| crystal | space group | functional | result | experimental value |
|---|---|---|---|---|
| Zr3Ni3Sb4 | I-43d | r2SCAN | density 8.28 g/cm³; energy above competing phases 16 meV/atom; cohesive energy 4.84 eV/atom | - |
| K2SrMgSb2 | Pmc2_1 | r2SCAN+rVV10 | density 3.60 g/cm³; energy above competing phases 2 meV/atom; cohesive energy 2.73 eV/atom | - |
| monoclinic ScOF | - | r2SCAN | density 3.87 g/cm³; energy above competing phases -28 meV/atom; cohesive energy 6.66 eV/atom | - |
| AgI | P6_3mc | r2SCAN+rVV10 | density 6.13 g/cm³; energy above competing phases -96 meV/atom; cohesive energy 2.58 eV/atom | AgI (phase not stated): density = 5.68 g/cm³ (298 K), cohesive energy = 109 kcal/mol |
| Li2BaMg10 | Fmmm | r2SCAN | density 2.01 g/cm³; energy above competing phases 26 meV/atom; cohesive energy 1.76 eV/atom; states at Fermi level 0.56 per eV per atom | - |
| Sr5Zn6 | Cmmm | r2SCAN | density 4.22 g/cm³; energy above competing phases 6 meV/atom; cohesive energy 1.83 eV/atom; states at Fermi level 0.84 per eV per atom | - |
| Ag2ZnSiSe4 | I-4 | r2SCAN | density 5.38 g/cm³; energy above competing phases 6 meV/atom; cohesive energy 3.22 eV/atom | - |
| Zr5Sn3 | P63/mcm | PBEsol | density 7.63 g/cm³; energy above competing phases -23 meV/atom; states at Fermi level 0.51 per eV per atom | - |
| Cu3TaSe2S2 | Cmm2 | r2SCAN | density 5.68 g/cm³; energy above competing phases -2 meV/atom; cohesive energy 4.49 eV/atom | - |
| NaCaTa2O6 | R32 | r2SCAN | density 7.15 g/cm³; energy above competing phases 36 meV/atom; cohesive energy 6.62 eV/atom; states at Fermi level 0.20 per eV per atom | - |
| Zr2Cd | I4/mmm | r2SCAN | density 7.34 g/cm³; energy above competing phases -6 meV/atom; cohesive energy 4.28 eV/atom; states at Fermi level 0.87 per eV per atom | - |
| Hg(OH)F | P2_12_12_1 | r2SCAN+rVV10 | density 7.89 g/cm³; energy above competing phases -15 meV/atom; cohesive energy 2.85 eV/atom | - |